Compound; Symmetry; Functional; Voigt–Reuss–Hill shear modulus [GPa]; VRH-averaged elastic modulus E [GPa]; C11 [GPa]; C12 [GPa]; C44 [GPa]; Poisson's ratio from the Hill-averaged bulk and shear moduli
cubic AlCuY2; Fm-3m, No. 225; PET-OMat-S (machine-learned potential); 28.18; 73.64; 85.19; 52.54; 40.62; 0.306